Q: What does MS1 give for SrMgAl4 (P6/mmm) (on the lattice of SrMgGa4)?
A: The density of states within about 0.2 eV of the Fermi energy is 0.412 states/eV per atom.

Task: estimate the r2SCAN result for MoSe3 (P6322) (remark: doubtful: the cell's symmetry or starting geometry may have kept it from a lower structure).
Answer: density of states within about 0.2 eV of the Fermi energy 0.650 states/eV per atom

Task: estimate the HISS result for InAg3 (Pmmm).
Answer: density of states within about 0.2 eV of the Fermi energy 0.252 states/eV per atom and average electron speed at the Fermi level 12.66 10⁵ m/s

Task: estimate the r2SCAN result for Mg2IrCu3 (R-3m).
Answer: density of states within about 0.2 eV of the Fermi energy 0.413 states/eV per atom, polarization-averaged intraband plasma energy 4.712 eV, in-plane Drude plasma frequency 4.868 eV, Drude plasma frequency for light polarized along c 4.382 eV, orientation-averaged ρλ product 12.23 10⁻¹⁶ Ω m² and ρλ figure of merit for basal-plane transport 11.53 10⁻¹⁶ Ω m²

Q: What does r2SCAN give for hexagonal Ni2Co3Pd (P-6m2)?
A: The density of states within about 0.2 eV of the Fermi energy is 0.945 states/eV per atom, the spin polarisation near the Fermi level is -70.57 % and the max. atomic spin moment ms is 2.037 μ_B.

Q: What does HSE12 give for cubic TiAuZn2 (F-43m)?
A: The density of states within about 0.2 eV of the Fermi energy is 0.357 states/eV per atom and the average electron speed at the Fermi level is 5.778 10⁵ m/s.

Q: What does optB86b-vdW+SOC give for orthorhombic FeRhPt4 (Amm2)?
A: The density of states within about 0.2 eV of the Fermi energy is 1.174 states/eV per atom, the max. atomic spin moment ms is 3.073 μ_B and the maximum magnitude of the site-projected orbital moment is 0.046 μ_B.

Task: estimate the r2SCAN result for tetragonal YRu2P2 (I4/mmm).
Answer: density of states within about 0.2 eV of the Fermi energy 0.345 states/eV per atom, polarization-averaged intraband plasma energy 4.339 eV, in-plane Drude plasma frequency 3.720 eV, Drude plasma frequency for light polarized along c 5.367 eV, orientation-averaged ρλ product 15.65 10⁻¹⁶ Ω m² and ρλ figure of merit for basal-plane transport 19.53 10⁻¹⁶ Ω m²